Calculated properties

PBE0-D3(BJ)//ωB97X-D3(BJ) gives the vapor-phase elimination of atomic O from OsO2Cl2 to give OsOCl2 (remark: not checked against measurements) a bond dissociation energy at 0 K of 4.65 eV.

PBE0-D3(BJ)//ωB97X-D3(BJ) gives the vapor-phase elimination of atomic Br from SbHBr2 to give SbHBr (remark: not checked against measurements) a bond dissociation energy at 0 K of 2.75 eV.

PBE0-D3(BJ)//ωB97X-D3(BJ) predicts that the gas-phase dissociation AlMe2(nPr) → AlMe2 + nPr (remark: not checked against measurements) has a bond dissociation energy at 0 K of 3.14 eV.

CCSD(T)//ωB97X-D3(BJ) predicts that the vapor-phase elimination of atomic O from PO2 to give PO (remark: not checked against measurements) has a bond dissociation energy at 0 K of 5.10 eV.

B2GP-PLYP-D3(BJ)//ωB97X-D3(BJ) gives the gas-phase dissociation Si(OMe)2(OtBu) → Si(OMe)2 + OtBu (remark: not checked against measurements) a bond dissociation energy at 0 K of 2.96 eV.

B2GP-PLYP-D3(BJ)//ωB97X-D3(BJ) predicts that the gas-phase dissociation HfBr(NMe2) → Hf(NMe2) + Br (remark: not checked against measurements; the spin-orbit correction may lower a closed shell slightly too much) has a bond dissociation energy at 0 K of 4.64 eV.

PBE0-D3(BJ)//ωB97X-D3(BJ) gives the vapor-phase elimination of atomic I from GeOI to give GeO (remark: not checked against measurements) a bond dissociation energy at 0 K of 0.58 eV.

PBE0-D3(BJ)//ωB97X-D3(BJ) gives the vapor-phase elimination of atomic Cl from ZrClBr to give ZrBr (remark: not checked against measurements; a ground state's spin is unsure) a bond dissociation energy at 0 K of 5.25 eV.

r²SCAN-D4//ωB97X-D3(BJ) gives the vapor-phase elimination of atomic Cl from WCl4Br to give WCl3Br (remark: not checked against measurements) a bond dissociation energy at 0 K of 2.90 eV.

r²SCAN-D4//ωB97X-D3(BJ) predicts that the gas-phase dissociation GeCl2(py) → GeCl(py) + Cl (py: pyridine) (remark: not checked against measurements) has a bond dissociation energy at 0 K of 3.91 eV.

B2GP-PLYP-D3(BJ)//ωB97X-D3(BJ) gives the gas-phase dissociation AlMe2(OH2) → AlMe(OH2) + CH3 (remark: not checked against measurements) a bond dissociation energy at 0 K of 2.08 eV.

B2GP-PLYP-D3(BJ)//ωB97X-D3(BJ) gives the gas-phase dissociation Nb(SiH3)Cl4 → NbCl4 + SiH3 (remark: not checked against measurements) a bond dissociation energy at 0 K of 1.56 eV.

ωB97M-V//ωB97X-D3(BJ) predicts that the gas-phase dissociation Mo(NtBu)2(NMe2) → Mo(NtBu)(NMe2) + NtBu (remark: not checked against measurements) has a bond dissociation energy at 0 K of 4.71 eV.

CCSD(T)//ωB97X-D3(BJ) predicts that the vapor-phase elimination of atomic Cl from SnHCl2 to give SnHCl (remark: not checked against measurements) has a bond dissociation energy at 0 K of 2.38 eV.

ωB97M-V//ωB97X-D3(BJ) predicts that the loss of NF2 from CF3NF2 to give CF3 in the gas phase (parent molecule: pentafluoromethylamine) (remark: not checked against measurements) has a bond dissociation energy at 0 K of 2.74 eV.

ωB97M-V//ωB97X-D3(BJ) gives the loss of NH2 from SnCl3(NH2) to give SnCl3 in the gas phase (remark: not checked against measurements) a bond dissociation energy at 0 K of 3.03 eV.

PBE0-D3(BJ)//ωB97X-D3(BJ) gives the gas-phase dissociation Rh(SiH3)(CO) → Rh(CO) + SiH3 (remark: not checked against measurements) a bond dissociation energy at 0 K of 2.81 eV.

r²SCAN-D4//ωB97X-D3(BJ) predicts that the gas-phase dissociation InCl3(PMe3) → InCl3 + PMe3 (remark: not checked against measurements) has a bond dissociation energy at 0 K of 1.55 eV.

r²SCAN-D4//ωB97X-D3(BJ) predicts that the gas-phase dissociation SnMe3(NHMe) → SnMe2(NHMe) + CH3 (remark: not checked against measurements) has a bond dissociation energy at 0 K of 2.49 eV.

ωB97M-V//ωB97X-D3(BJ) gives the loss of NH2 from AlCl(NH2) to give AlCl in the gas phase (remark: not checked against measurements) a bond dissociation energy at 0 K of 2.30 eV.

r²SCAN-D4//ωB97X-D3(BJ) predicts that the gas-phase dissociation Cu(acac) → Cu + acac (acac: acetylacetonato) (remark: not checked against measurements) has a bond dissociation energy at 0 K of 3.47 eV.

ωB97M-V//ωB97X-D3(BJ) predicts that the gas-phase dissociation Ni(MeCp)H → Ni(MeCp) + H (remark: not checked against measurements) has a bond dissociation energy at 0 K of 2.82 eV.

PBE0-D3(BJ)//ωB97X-D3(BJ) gives the gas-phase dissociation TaEt → Ta + C2H5 (remark: not checked against measurements; an atom's spin-orbit lowering may be too small) a bond dissociation energy at 0 K of 2.34 eV.

B2GP-PLYP-D3(BJ)//ωB97X-D3(BJ) gives bond breaking in a free NiCl molecule to give neutral Ni and Cl atoms (remark: not checked against measurements; the double hybrid and the other functionals disagree; spin-contaminated; an electronic state is unsure) a bond dissociation energy at 0 K of 2.82 eV.